First-principles data

## decomposition of surface-bound CH₃C(C)C(C)CH₃ to surface-bound CH₃C(C)C(C)CH₂ and hydrogen adatom on Ru(101̄1)
rev-vdW-DF2 results
remark: this method missed its lab check
activation barrier relative to the adsorbed reactant: 0.85 eV

## elementary step *AlH(acac) → *AlH + *acac on the Al/Rh termination of RhAl(110), acac: acetylacetonate
optB88-vdW//rev-vdW-DF2 results
remark: the same calculation in rev-vdW-DF2 missed its lab check; the saddle has no imaginary mode on a rigid slab; DFT didn't follow the whole path
activation barrier relative to the adsorbed reactant: 1.99 eV

## the reaction Ni(dmap)2* → Ni(CH3N(CH2)CH2CH(CH3)O)(dmap)* + H* on Ni-terminated δ-Ni2Si(100) (axes b < a < c), dmap: 1-dimethylamino-2-propoxide
r²SCAN+rVV10//rev-vdW-DF2 results
remark: the same calculation in rev-vdW-DF2 missed its lab check
activation barrier relative to the adsorbed reactant: 1.20 eV
apparent activation energy relative to the gas-phase reactant: -1.84 eV

## reaction SiH2Cl2* → SiHCl2* + H* on Si-terminated ZrSi2(021) (axes c < a < b)
rev-vdW-DF2 results
remark: this method missed its lab check
activation barrier relative to the adsorbed reactant: 0.10 eV
apparent activation energy relative to the gas-phase reactant: -0.37 eV

## dissociation of adsorbed SiFI₃ into adsorbed SiI₃ and an adsorbed F atom on Si-terminated PtSi(011) (axes b < a < c)
r²SCAN+rVV10//rev-vdW-DF2 results
remark: the same calculation in rev-vdW-DF2 missed its lab check; a pose with a barely broken bond is lower; the path may rise further; only an estimate, as no saddle converged; further bonds break past the saddle
activation barrier relative to the adsorbed reactant: 0.15 eV

## reaction MoCp2Cl* → MoCpCl* + (Cp)* on Mo(110)
optB88-vdW//rev-vdW-DF2 results
remark: the same calculation in rev-vdW-DF2 missed its lab check; further bonds break past the saddle
activation barrier relative to the adsorbed reactant: 0.34 eV

## surface reaction MoO(NH)(OH)Cl(ads) → MoO(OH)Cl(ads) + NH(ads) on Mo/N-terminated β-Mo₂N(001)
RPBE//rev-vdW-DF2 results
activation barrier relative to the adsorbed reactant: 1.47 eV

## elementary step cyclo[CCHCHCHCH]* → cyclo[CCCHCHCH]* + H* on the Al/Sc-terminated Al₃Sc(111) surface
rev-vdW-DF2 results
remark: this method missed its lab check
activation barrier relative to the adsorbed reactant: 1.28 eV

## H elimination from adsorbed cyclo[C(CHCH₃)CCCHCH] to adsorbed cyclo[C(CHCH₂)CCCHCH] plus adsorbed H on the Si-terminated NiSi₂(111) surface
optB88-vdW//rev-vdW-DF2 results
remark: the same calculation in rev-vdW-DF2 missed its lab check
activation barrier relative to the adsorbed reactant: 1.06 eV

## surface reaction Rh(CH₂CHCH₂)₃_ads → Rh(CH₂CHCH₂)₂_ads + CH₂CHCH₂_ads over Rh(211)
r²SCAN+rVV10//rev-vdW-DF2 results
remark: the same calculation in rev-vdW-DF2 missed its lab check; it probably has a faster way to split; DFT didn't follow the whole path; the slab's lower magnetic state isn't used
activation barrier relative to the adsorbed reactant: 0.22 eV
apparent activation energy relative to the gas-phase reactant: -4.77 eV

## elementary step cyclo[CCCH₂CH₂CHCHCHCH₂]* → cyclo[CCCH₂CHCHCHCHCH₂]* + H* on the Al/Ir-terminated IrAl(110) surface
optB88-vdW//rev-vdW-DF2 results
remark: the same calculation in rev-vdW-DF2 missed its lab check
activation barrier relative to the adsorbed reactant: 0.78 eV

## the reaction SiClF3* → SiF3* + Cl* on Si-terminated TaSi2(10-12)
r²SCAN+rVV10//rev-vdW-DF2 results
remark: the same calculation in rev-vdW-DF2 missed its lab check
activation barrier relative to the adsorbed reactant: 0.56 eV
apparent activation energy relative to the gas-phase reactant: 0.25 eV

## AlH(CH₃)Cl(ads) → Al(CH₃)Cl(ads) + H(ads) on Al-terminated RuAl(100)
r²SCAN+rVV10//rev-vdW-DF2 results
remark: the same calculation in rev-vdW-DF2 missed its lab check
activation barrier relative to the adsorbed reactant: 1.25 eV
apparent activation energy relative to the gas-phase reactant: -1.24 eV

## bond scission step C₂H₂* → CHC* + H* on the Al/Ni-terminated (110) facet of NiAl decorated with Al adatoms at 12.8 nm⁻², supercell area of 0.94 nm²
optB88-vdW//rev-vdW-DF2 results
remark: the same calculation in rev-vdW-DF2 missed its lab check on clean surfaces' barriers; the barrier may be too high, as the path starts above the reactants' lowest state
activation barrier relative to the adsorbed reactant: 1.46 eV
apparent activation energy relative to the gas-phase reactant: -0.46 eV
transition-state energy relative to that on the clean surface, both referenced to the gas phase: 0.14 eV

## CH₃C(N)N(ads) → CH₃CN(ads) + N(ads) on CoAl(110) with mixed Al/Co termination
optB88-vdW//rev-vdW-DF2 results
remark: the same calculation in rev-vdW-DF2 missed its lab check
activation barrier relative to the adsorbed reactant: 1.23 eV

## SiH₃Cl(a) → SiH₃(a) + Cl(a) on the Si-terminated (112) face of the tetragonal polymorph of WSi₂
RPBE//rev-vdW-DF2 results
remark: the reactant is unbound in this method, so this means little
activation barrier relative to the adsorbed reactant: 0.45 eV

## decomposition of surface-bound AlCl₃ to surface-bound AlCl₂ and chlorine adatom on Ir(111)
RPBE//rev-vdW-DF2 results
activation barrier relative to the adsorbed reactant: 0.38 eV
apparent activation energy relative to the gas-phase reactant: -0.46 eV

## fragmentation Ta(CH₃O)₂(NH)(a) → Ta(CH₃O)(NH)(a) + CH₃O(a) on (101̄1)-oriented ε-TaN with nitrogen termination
r²SCAN+rVV10//rev-vdW-DF2 results
remark: the same calculation in rev-vdW-DF2 missed its lab check; an earlier saddle may be higher
activation barrier relative to the adsorbed reactant: 1.34 eV

## CH₃CH₂CH₂C(ads) → CH₃CH₂CHC(ads) + H(ads) on Si-terminated CoSi₂(111)
rev-vdW-DF2 results
remark: this method missed its lab check
activation barrier relative to the adsorbed reactant: 0.79 eV

## surface reaction MoF(ads) → Mo(ads) + F(ads) on Si-terminated Mo₃Si(110)
optB88-vdW//rev-vdW-DF2 results
remark: the same calculation in rev-vdW-DF2 missed its lab check; the saddle has no imaginary mode on a rigid slab; an earlier saddle may be higher
activation barrier relative to the adsorbed reactant: 1.01 eV

## SiFI₂(ads) → SiFI(ads) + I(ads) on CoSi(100) with mixed Co/Si termination
optB88-vdW//rev-vdW-DF2 results
remark: the same calculation in rev-vdW-DF2 missed its lab check
activation barrier relative to the adsorbed reactant: 0.23 eV

## elementary step cyclo[CCCCHCHCH]* ⟶ CCHCHCHCC* on the Al-terminated (110) facet of Al₃Ti
RPBE//rev-vdW-DF2 results
remark: the saddle has no imaginary mode on a rigid slab
activation barrier relative to the adsorbed reactant: 1.34 eV

## MoOCl₂* → MoOCl* + Cl* on the Si-terminated (101̄1) surface of hexagonal MoSi₂
r²SCAN+rVV10//rev-vdW-DF2 results
remark: the same calculation in rev-vdW-DF2 missed its lab check
activation barrier relative to the adsorbed reactant: 0.81 eV

## CH₃C(CH₂)NH(ads) → CH₃C(CH₂)N(ads) + H(ads) on NiSi(111) with mixed Ni/Si termination
optB88-vdW//rev-vdW-DF2 results
remark: the same calculation in rev-vdW-DF2 missed its lab check
activation barrier relative to the adsorbed reactant: 1.47 eV

## the reaction CH3NCH2* → CH3NCH* + H* on Ru/Si-terminated CsCl-type RuSi(110)
r²SCAN+rVV10//rev-vdW-DF2 results
remark: the same calculation in rev-vdW-DF2 missed its lab check
activation barrier relative to the adsorbed reactant: 0.64 eV
apparent activation energy relative to the gas-phase reactant: -0.73 eV

## surface reaction CHCHCC_ads → CHCC_ads + CH_ads over Cu(111)
r²SCAN+rVV10//rev-vdW-DF2 results
remark: the same calculation in rev-vdW-DF2 missed its lab check
activation barrier relative to the adsorbed reactant: 1.92 eV

## Ti(C₂H₅)I₃* decomposition to TiI₃* + C₂H₅* on an Al-terminated γ-TiAl(110) slab
r²SCAN+rVV10//rev-vdW-DF2 results
remark: the same calculation in rev-vdW-DF2 missed its lab check; the energy of spin polarization is rev-vdW-DF2's; the slab's lower magnetic state isn't used
activation barrier relative to the adsorbed reactant: 0.51 eV

## the reaction ring-C6* → chain-C6* on Si-terminated C54-TiSi2(111), chain-C6: a chain of bare carbon atoms, ring-C6: a ring of bare carbon atoms
r²SCAN+rVV10//rev-vdW-DF2 results
remark: the same calculation in rev-vdW-DF2 missed its lab check; the surface itself rearranges
activation barrier relative to the adsorbed reactant: 1.14 eV

## reaction Al(dmap)Cl* → AlCl* + dmap* on Al-terminated θ-CuAl2(001), dmap: 1-dimethylamino-2-propoxide
r²SCAN+rVV10//rev-vdW-DF2 results
remark: the same calculation in rev-vdW-DF2 missed its lab check; DFT didn't follow the whole path
activation barrier relative to the adsorbed reactant: 1.16 eV

## reaction Ti(CH3)2Cp2* → Ti(cyclo[CCHCHCHCH])(CH3)2(Cp)* + H* on Si-terminated TiSi(210) (axes b < c < a)
RPBE//rev-vdW-DF2 results
remark: the reactant is unbound in this method, so this means little
activation barrier relative to the adsorbed reactant: 1.39 eV